Simulation summary

Task: estimate the r²SCAN result for an In atom (bonded to 6 O at 2.10 to 2.35 Å) in low-density non-crystalline InGaZnO₄ (mass density 5.53 g/cm³) (defect-free, quenched sample 1) (remark: such values missed their lab check, which had only other elements; a learned potential made the glass).
Answer: ¹¹⁵In NQCC (C_Q) 232 MHz and EFG asymmetry parameter η 0.59